First-principles data

RuNi2Ca4C5 [C2, no. 5] was studied in phonons alone in PBEsol, at 300 K, where its mean free path of electrons at 300 K equals 4.0 nm.